DFT results

Within r2SCAN, a Zn atom (bonded to 4 O; to 3 O without the defect; 3.01 Å from the defect) at interstitial H (charge +1; as a hydroxyl; nearest metals In at 2.6 Å, In at 2.7 Å, Zn at 3.0 Å, Zn at 3.6 Å and Zn at 3.8 Å) in low-density amorphous InGaZnO4 (4.75 g/cm³) (remark: such values missed their lab check; a learned potential made the glass) is found to have a quadrupole coupling C_Q of ⁶⁷Zn of -45.1 MHz and a field-gradient asymmetry η of 0.29.

Within HSE06 on r2SCAN geometries, a Zn atom (bonded to 4 O at 1.83 to 2.08 Å) in amorphous 1:1:2 indium-gallium-zinc oxide (defect-free, quenched sample 4) (remark: such values missed their lab check; a learned potential made the glass) is found to have a quadrupole coupling C_Q of ⁶⁷Zn of -31.6 MHz.